DFT results

Task: estimate the r2SCAN+rVV10 result for KAuBr2 (I4/mcm).
Answer: shear modulus 7 GPa and Young's modulus E 18 GPa

Q: What does r2SCAN+U give for Ba3Mn2O8 (R-3m, no. 166) (remark: the crystal is unstable)?
A: The energy required to liberate one O2 molecule is 0.60 eV per molecule.